Simulation summary

crystal & symmetry & case & theory & remark & result \\
\hline
PuNi3-type YIr$_3$ & - & (0001) slab & DFT (r2SCAN) & - & r2SCAN molecular adsorption energy of H$_2$ -0.28 eV \\
LaNiAg & Pnma & - & DFT (r2SCAN) & - & computed E$_g$ 0.00 eV \\
Mg$_2$HgCdSe$_4$ & I-42m & - & r2SCAN+rVV10, without spin-orbit coupling, over all directions & - & average electron effective mass 0.16 m₀ \\
AgPtPS$_2$ & P2$_1$/c & - & hybrid DFT (HSE06) & - & computed minimum direct band gap 2.73 eV; computed E$_{gap}$ with SO coupling 2.39 eV; volumetric mass density 6.43 g/cc; energy relative to competing phases 19 meV atom⁻¹ \\
Sm3AgN & Imma & - & DFT (r2SCAN) & - & heat of formation -0.83 eV per atom \\
CdSnSb$_2$ & I-42d & (1 0 3) slab & r2SCAN+rVV10 & - & surface energy 0.61 J m⁻² \\
NaCaAsO$_4$ & Pnma & (0 1 0) slab, on: cation & DFT (r2SCAN) & - & adsorption energy of H$_2$O at a cation site -1.52 eV; adsorption energy of NH$_3$ at a cation site -0.94 eV; adsorption energy difference (H$_2$O minus NH$_3$) at a metal or metalloid cation site -0.58 eV \\
La$_2$Pd$_4$Al$_3$ & Cmce & (0 2 1) slab & DFT (r2SCAN) & - & surface energy 1.16 J m⁻² \\
KAg2SbS4 & I-42m & - & r2SCAN+rVV10 & - & volumetric mass density 4.26 g/cc; energy relative to competing phases 8 meV atom⁻¹; E$_{coh}$ per atom 3.27 eV per atom \\
Ca$_{16}$Ge$_{15}$SiO$_{48}$ & P-1 & (0 1 -1) slab & DFT (r2SCAN) & - & surface energy 1.38 J m⁻² \\
AlZr$_8$Ge$_7$O$_{32}$ & I-4 & - & hybrid DFT (HSE06) & the magnetic order is undecided & highest magnetic moment on any atom 0.13 Bohr magnetons; magnetic polarization J 0.02 T \\
RuNbO4 & I41md & (310) surface & DFT (r2SCAN) & - & surface energy 1.42 J m⁻² \\
Bi8RuSb3S16Br4 & C2/m & - & hybrid DFT (HSE06) & - & computed E$_g$ 0.58 eV \\
Y$_2$Ni$_5$Si$_3$ & Ibam & - & DFT (r2SCAN) & - & heat of formation -0.71 eV per atom \\
nickel tellurite & Pnma & - & r2SCAN+U & - & average volume per atom 11.7 Å^3/atom \\
Co4Ga3Ge & R3 & - & DFT (r2SCAN) & - & volumetric mass density 8.83 g/cc; energy relative to competing phases 49 meV atom⁻¹; E$_{coh}$ per atom 4.01 eV per atom; density of states at the Fermi energy 0.77 per eV per atom \\
Tl$_2$Ag$_2$GeTe$_4$ & Ibam & - & r2SCAN+rVV10 & - & volumetric mass density 7.27 g/cc; energy relative to competing phases 23 meV atom⁻¹; E$_{coh}$ per atom 2.94 eV per atom \\
Fe3Ir & Fm-3m & - & DFT (r2SCAN) & - & highest magnetic moment on any atom 3.08 Bohr magnetons; magnetic polarization J 2.20 T; spin polarization ratio at the Fermi energy (absolute value) 18 %; energy of the lowest non-ferromagnetic order relative to the ferromagnetic state 177 meV per magnetic atom \\
Mg$_2$PtCu$_3$ & R-3m & - & DFT (r2SCAN) & - & computed E$_g$ 0.00 eV \\
Ba3In2O5Cl2 & I4/mmm & - & hybrid DFT (HSE06) & - & minimum direct CB1–CB2 splitting near the CBM (HSE06, up to 5 eV) 1.03 eV \\
Fe2Co13 & C2/m & (510) surface, slab: large & RPBE & - & DFT-RPBE adsorption energy E$_{ads}$ of O -0.127 eV \\
ordered Mg$_{0.5}$Hg$_{0.5}$Te & I-42d & - & r2SCAN+rVV10 & - & magnetization M 0.00 μB/atom \\
La$_2$Ni$_3$Zn & Fmmm & - & revTPSS & - & heat of formation -0.21 eV per atom \\
Fe(C$_2$H$_2$N$_9$)$_2$·4H$_2$O & P2$_1$/c & - & hybrid DFT (HSE06) & - & computed minimum direct band gap 3.47 eV \\